Calculations on Ca4LaPd3 (I4/mcm) with r²SCAN yield a magnetic moment of 0.00 μB per atom. Calculations on Li2Zr3N4 (P3m1) with r²SCAN yield a magnetic moment of 0.00 μB per atom. With r²SCAN, we obtain for Cu3CdPd12S7 (R3m) a magnetic moment of 0.00 μB per atom. With r²SCAN+rVV10, we obtain for BeGeAs2 (I-42d) a magnetic moment of 0.00 μB per atom. With r²SCAN+rVV10, we obtain for Cu3Be3AlSiTe8 (P-4) a magnetic moment of 0.00 μB per atom. Calculations on Hf3Os2AuHg (Cmmm) with r²SCAN yield a magnetic moment of 0.00 μB per atom. Calculations on Re2Se3S (P-1) with r²SCAN yield a magnetic moment of 0.00 μB per atom. Calculations on AlTi15O32 (I-4m2) with HSE (remark: the magnetic order is undecided) yield a magnetic moment of 0.02 μB per atom. Calculations on Cr8PaTiSn7As7O48 (P1) with r²SCAN+U (remark: the magnetic order is undecided) yield a magnetic moment of 0.00 μB per atom. Calculations on Cu2SiSe3 (Cc) with r²SCANh yield a magnetic moment of 0.00 μB per atom. Calculations on Ti4O5 (I4/m) with r²SCAN+U yield a magnetic moment of 0.00 μB per atom. Calculations on Ni4Ga3Ge (Im-3m) with r²SCAN yield a magnetic moment of 0.00 μB per atom. Calculations on ZnAlON (Pmc21) with r²SCAN yield a magnetic moment of 0.00 μB per atom. Calculations on Th3SiC (Cmcm) with GGA-PBEsol yield a magnetic moment of 0.00 μB per atom. Calculations on Ti3Pd2AuBN2 (P2/m) with r²SCAN yield a magnetic moment of 0.00 μB per atom. Calculations on Rh3SnBi (Pnma) with r²SCAN yield a magnetic moment of 0.00 μB per atom. With r²SCAN+rVV10, we obtain for Th2SiTe2 (R-3m) a magnetic moment of 0.00 μB per atom. With r²SCAN+rVV10, we obtain for In2HfO3 (Pnma) a magnetic moment of 0.00 μB per atom. Calculations on Na4PtO2(OH)2 (Cmmm) with r²SCAN+rVV10 yield a magnetic moment of 0.00 μB per atom. Calculations on Ni2PtS (I4/mmm) with r²SCAN (remark: the magnetic order is undecided) yield a magnetic moment of 0.00 μB per atom. Calculations on Fe4Sb2O9 (P321) with r²SCAN+U yield a magnetic moment of 0.00 μB per atom. With r²SCAN, we obtain for TcAl6 (Cmcm) a magnetic moment of 0.00 μB per atom. With r²SCANh, we obtain for Ba4W3S7 (Fm-3m) a magnetic moment of 0.00 μB per atom. With r²SCAN, we obtain for CuScGaO4 (P2/m) a magnetic moment of 0.00 μB per atom.